DFT results

1. indium gallium zinc oxide (ZnInGaO4) [R3m], As dopant on an In site (As_In), ordered model, q = +2, n_def = 1×10²⁰ cm⁻³, T = 300 K, BTE-RTA without phonon-carrier scattering: r2SCAN + T-matrix and Boltzmann transport (remark: this method missed its lab check on dopants that give free carriers; the defect's scattering is probably a little low; the real, disordered material conducts heat much less well) phonon mean free path Λ corresponding to a normalized cumulative thermal conductivity of 50% 200 nm